Computed values

With r2SCAN+rVV10 with HSE06 band edges, we obtain for interstitial H in Ta3SBr7 (space group Cm) (in the growth that favours it most) a formation energy with Fermi level in mid gap of 1.28 eV.

With HSE, we obtain for the (B(Al) + Sc(Al)) complex in wurtzite AlN a binding energy (positive if they attract) (B_Al(+1) + Sc_Al(0) → B_Al–Sc_Al(+1)) of 0.42 eV, a binding energy (positive if they attract) (B_Al(0) + Sc_Al(0) → B_Al–Sc_Al(0)) of 0.13 eV and a binding energy (positive if they attract) (B_Al(0) + Sc_Al(0) + e⁻ → B_Al–Sc_Al(-1)) of 0.20 eV.

Calculations on a (0 0 1)-oriented surface of orthorhombic SrSn (space group Cmcm, No. 63) (outermost layer SrSn, subsurface SrSn) with r²SCAN yield a tensile surface stress averaged over directions of 1.4 N/m.

Calculations on a H(i) center in orthorhombic Sr3AlP3 (space group Cmce, No. 64) (in the growth environment that most promotes this defect) with r2SCAN+rVV10 with HSE06 band edges yield a formation energy with Fermi level in mid gap of 0.85 eV.

With r²SCAN, we obtain for a (1 1 0)-oriented surface of tetragonal Ca5Pd2Au (space group I4/mcm, No. 140) (outermost layer a half layer of Ca4Pd2, subsurface Pd) a surface energy of 0.81 J/m².

With HSE, we obtain for a (0 1 0)-oriented surface of monoclinic Cs3NaPt2(CN)8·3H2O (space group C2/c, No. 15) (outermost layer Pt2C8N6, subsurface 2 N, from the bulk band edges) an ionization potential of 6.95 eV.

With r²SCAN, we obtain for the (O(C) + S(C)) complex in 4H-SiC (space group P63mc, No. 186) a transition level above valence band (+2/+1) of 2.24 eV and a transition level above valence band (+1/0) of 2.47 eV.

Calculations on a V(La) center in monoclinic La3AgO6 (space group P2/m, No. 10) (Wyck. 2n, x/a = 0.39, y/b = 0.5, z/c = 0.23) with HSE (remark: further charges may be stable) yield a transition level above valence band (+1/0) of 0.79 eV, a transition level below conduction band (+1/0) of 1.67 eV, a transition level above valence band (0/-1) of 1.58 eV, a transition level below conduction band (0/-1) of 0.89 eV, a transition level above valence band (-1/-3) of 1.93 eV and a transition level below conduction band (-1/-3) of 0.54 eV.

With r2SCAN+U, we obtain for the (010) surface of SrFe3(P2O7)2 (space group P21/c) (ending in O (out of FeO2) over O, P, O, FeO (out of FeO2) and O) a moment within spheres of topmost atoms (Fe) of 3.38 μB.

With r²SCAN, we obtain for a dilute V impurity in CuAu-I-type MnIr (remark: it replaces Mn; with a chemical potential of -0.91 eV for the replaced atom) a heat of solution from its element of -1.10 eV.

With HSE, we obtain for a (1 1 0)-oriented surface of monoclinic Cu2Al2Te3S (space group C2, No. 5) (outermost layer S, subsurface Al, from the bulk band edges) an electron affinity of 3.57 eV.

Calculations on a (1 0 -1)-oriented surface of monoclinic Sn2S3 (space group P21/m, No. 11) (outermost layer SnS, subsurface S, from the bulk band edges) with r2SCAN+rVV10 yield an electron affinity of 4.86 eV. When Sn2S3 (Pnma) is measured, the electron affinity is 3.56 eV (single crystal, 300 K, XPS and IPES).

With r2SCAN+rVV10 with HSE06 band edges, we obtain for a H(i) center in rhombohedral MgGeTe2 (space group R-3m, No. 166) a transition level above valence band (+1/-1) of 0.31 eV and a transition level below conduction band (+1/-1) of 0.32 eV.

With DD-RSH-CAM, we obtain for a La(Hg) center in monoclinic ordered Hg0.5Zn0.5S (space group Cm, No. 8) (Wyck. 2a, frac. coords. 0.24 0 0.73) a transition level above valence band (+1/0) of 1.91 eV and a transition level below conduction band (+1/0) of 0.00 eV.

With r2SCAN with HSE06 band edges, we obtain for a H(i) center in triclinic SrSc2(SeO3)4 (space group P-1, No. 2) (in the growth environment that most promotes this defect) a formation energy with Fermi level at valence band top (charge +1) of -1.64 eV, a formation energy with Fermi level at valence band top (charge 0) of 1.80 eV and a formation energy with Fermi level at valence band top (charge -1) of 4.85 eV.

Calculations on Si on Al's site in BaAl2O(BO3)2 (space group R32) (in the growth that favours it most) with r2SCAN with HSE06 band edges yield a formation energy with Fermi level at valence band top (charge +1) of -3.32 eV, a formation energy with Fermi level at valence band top (charge 0) of 1.67 eV and a formation energy with Fermi level at valence band top (charge -1) of 7.66 eV.